Calculations on orthorhombic BaSrZr₂O₆ (Pmn2₁, no. 31) with GGA-PBE yield an energy of mixing from SrZrO3 and BaZrO3 in the Pnma structure of 12.53 meV/atom.
With PBEsol0, we obtain for monoclinic Ba₃SrZr₄O₁₂ (Pm, no. 6) (remark: doubtful: it includes the strain energy of another functional's geometry) an energy of mixing from SrZrO3 and BaZrO3 in the Pnma structure of 8.308 meV/atom.